Calculated properties

| compound | symmetry | case | method | quadrupolar coupling constant of ⁹¹Zr [MHz] | Voronoi atomic spin population ρ [electrons] |
|---|---|---|---|---|---|
| monoclinic ZrO2 | P21/c, no. 14 | pair made of Si substituting for Zr and Si substituting for Zr (SiZr–SiZr), charge +1, spin 1/2, about C1 symmetry, nucleus: Zr with 7 O at 2.04 to 2.37 Å, 2.16 Å from the atom with the most spin | r²SCAN on HSE06 geometries | 29.4 | -0.006 |